Computed values

[DFT-r2SCAN] AgIn₂Zn (space group R-3m), +2.4% biaxial strain in the (0001) plane: strain along the (0001) plane normal = -2.135 %
[DFT-HSE06] RhC₆N₆H₃ (space group P-31m), +1.2% biaxial strain in the (0001) plane: strain along the (0001) plane normal = -1.417 %
[DFT-r2SCAN] CdZn3O4 (space group R-3m), +1% biaxial strain in the (0001) plane: strain along the (0001) plane normal = -0.823 %
[DFT-r2SCAN] Hf3TiC2S2 (space group P-3m1), +1.2% biaxial strain in the (0001) plane: strain along the (0001) plane normal = -0.707 %
[rev-vdW-DF2] Mo₃Se₃Te₅W (space group P3m1), +3% biaxial strain in the (0001) plane: strain along the (0001) plane normal = -1.538 %
[DFT-r2SCAN] Pd2AuTe6 (space group P-31m), +2.4% biaxial strain in the (0001) plane: strain along the (0001) plane normal = -2.742 %
[DFT-r2SCAN] Pb₂Rh₃S₂ (space group R-3m), -0.8% biaxial strain in the (0001) plane: strain along the (0001) plane normal = 0.745 %
[r2SCAN+D3(BJ)] 6R-TaS2 (space group R3m), -3% biaxial strain in the (0001) plane: strain along the (0001) plane normal = 1.020 %
[DFT-r2SCAN] Si₄Zr₅ (space group R-3m), +2.25% biaxial strain in the (0001) plane: strain along the (0001) plane normal = -3.325 %
[r2SCAN+D3(BJ)] Ga₂S₂Te (space group R-3m), -2% biaxial strain in the (0001) plane: strain along the (0001) plane normal = 1.300 %
[DFT-r2SCAN] CuIn₂Ni₂ (space group P-3m1), -1.5% biaxial strain in the (0001) plane: strain along the (0001) plane normal = 1.272 %
[DFT-r2SCAN] Cu₄PdSr (space group P-6m2), +1.5% biaxial strain in the (0001) plane: strain along the (0001) plane normal = -1.243 %